Computed values

r2SCAN+rVV10 gives orthorhombic O3SrZr [Pnma] a heat of formation of -3.65 eV atom⁻¹. When it is measured, the formation enthalpy is -1778.2 kJ/mol (298 K).
r2SCAN+rVV10 gives monoclinic N4O3Si3Y2 [P21] a heat of formation of -2.42 eV atom⁻¹.